[HSE06 hybrid DFT] Al7 B1 N8 [Cm, #8], Au atom occupying an Al lattice site, atomically ordered alloy, substitution at the 4b Wyckoff site, 4 neighbouring N atoms, average site–N distance 1.90 Å (remark: spin-orbit coupling matters here, and is left out; less sure for a partly filled d or f shell; the host's gap may be too narrow): (0/+1) CTL above the VBM = 1.38 eV, (0/+1) CTL below the CBM = 3.66 eV
[HSE06 hybrid DFT] c-boron nitride, N antisite on the B site, net magnetization 1 μB (q = -1), 0 μB (q = -2), metastable geometry for q = -1: (-2/-1) CTL above the VBM = 4.70 eV, (-2/-1) CTL below the CBM = 1.09 eV
[r²SCAN+rVV10 on r²SCAN geometries] interstitial Mn in p-OSG (SiCOH), CH3/Si = 2/3, cell average, taking the minimum-energy configuration from each cell (remark: not checked against measurements; the glass is a bond-switching model): (+1/+2) CTL above the VBM = 2.62 eV, (0/+1) CTL above the VBM = 3.17 eV
[dielectric-dependent range-separated hybrid r²SCAN] Lu substituting for W in free-standing monolayer 2H-WS2 (remark: such values missed their lab check): (-2/-1) CTL above the VBM = 2.38 eV, (-2/-1) CTL below the CBM = 0.54 eV, CTL (-1/-2) w.r.t. vacuum = -4.05 eV
[G0W0 from r²SCAN + r²SCAN relaxation energies] Al3 As4 In1 [P-43m, #215], P atom occupying an Al lattice site, alloy with an ordered atomic arrangement (remark: not converged with the cell's size; not checked against measurements): (+1/+2) CTL above the VBM = 0.88 eV, (0/+1) CTL above the VBM = 1.20 eV, (-1/0) CTL above the VBM = 1.90 eV
[HSE06 hybrid DFT] hexagonal La2O3 [P-3m1], vanadium (V, which isn't a vacancy) on La's site, net spin 1 μB at charge +1 and 2 μB at charge 0: (0/+1) CTL above the VBM = 3.03 eV, (0/+1) CTL below the CBM = 2.21 eV
[r2SCAN meta-GGA] cubic diamond (carbon), complex formed by a substitutional S impurity and a substitutional N impurity, lowest-energy structure taken separately for each charge: (+1/+2) CTL above the VBM = 0.21 eV, d(ET − EV)/dp, +2/+1 level = 3 meV/GPa, pressure coefficient of the depth of the (+2/+1) charge transition level below the conduction band edge = 2 meV/GPa
[G0W0 from r²SCAN + r²SCAN relaxation energies] ferroelectric LiTaO3 [R3c], Nb on Li's site (remark: less sure for a partly filled d or f shell; an unsure finite-size correction; the host's gap is unsure; not converged with the cell's size; not checked against measurements): (+3/+4) CTL above the VBM = 4.00 eV
[DD-r²SCAN] m-zirconia, C interstitial, net magnetization 0 μB (q = +4), 1 μB (q = +3), metastable geometry for q = +4 (remark: one charge is never the lowest (negative U)): (+3/+4) CTL above the VBM = 3.08 eV, (+3/+4) CTL below the CBM = 2.93 eV
[r²SCAN with HSE06 band edges + a polaron self-interaction correction] hexagonal germanium dioxide, Nb atom occupying a Ge lattice site (remark: less sure for a partly filled d or f shell; a charge may not be stable; the host's gap may be too narrow; this method missed its lab check): (0/+1) CTL above the VBM = 4.60 eV, (0/+1) CTL below the CBM = 0.88 eV
[HSE06 hybrid DFT] paraguanajuatite (bismuth selenide), Ti atom occupying a Bi lattice site (remark: spin-orbit coupling matters here, and is left out; less sure for a partly filled d or f shell; this method missed its lab check): (0/+1) CTL above the VBM = 0.54 eV, (0/+1) CTL below the CBM = 0.30 eV
[HSE06 hybrid DFT] O interstitial in amorphous Ga-Zn-O (Ga:Zn = 1:2), site whose relaxed q = 0 state is a peroxy group, bonds in Å: first O to Ga 1.89 and Zn 1.98, second O to Zn 1.96 and 1.98 (remark: a learned potential made the glass; not checked against measurements, and a related check on crystals missed; one site in one model; includes a lasting rearrangement of the glass): (-2/0) CTL above the VBM = 1.40 eV
[r²SCAN with HSE06 band edges] Mg1 Se4 Zn3 [P-43m, #215], Ir atom occupying a Mg lattice site, alloy with an ordered atomic arrangement (remark: spin-orbit coupling matters here, and is left out; less sure for a partly filled d or f shell; the host's gap may be too narrow): (+1/+2) CTL above the VBM = 0.45 eV, (+1/+2) CTL below the CBM = 2.19 eV, (0/+1) CTL above the VBM = 0.97 eV, (0/+1) CTL below the CBM = 1.67 eV, (-1/0) CTL above the VBM = 2.33 eV, (-1/0) CTL below the CBM = 0.31 eV
[dielectric-dependent range-separated hybrid r²SCAN] Mg substituting for Se in free-standing monolayer 2H-WSe2 (remark: such values missed their lab check): (0/+1) CTL above the VBM = 0.72 eV, (0/+1) CTL below the CBM = 1.86 eV, CTL (+1/0) w.r.t. vacuum = -5.05 eV, (-1/0) CTL above the VBM = 1.95 eV, (-1/0) CTL below the CBM = 0.63 eV, CTL (0/-1) w.r.t. vacuum = -3.82 eV
[dielectric-dependent range-separated hybrid r²SCAN] free-standing 2H-MoS2 monolayer with an Nb interstitial inside the layer (remark: the same atoms are lower as another defect; such values missed their lab check): (+1/+2) CTL above the VBM = -0.12 eV, (+1/+2) CTL below the CBM = 2.87 eV, CTL (+2/+1) w.r.t. vacuum = -6.78 eV, (0/+1) CTL above the VBM = 0.72 eV, (0/+1) CTL below the CBM = 2.03 eV, CTL (+1/0) w.r.t. vacuum = -5.94 eV
[G0W0 from r²SCAN + r²SCAN relaxation energies] HZO (HfZrO4) [P-1, #2], Pd interstitial, alloy with an ordered atomic arrangement (remark: a lower state may be missing; less sure for a partly filled d or f shell; a charge may not be stable; the carriers may be the host's own; the host's gap may be too narrow; not converged with the cell's size; not checked against measurements): (-3/-2) CTL above the VBM = 5.71 eV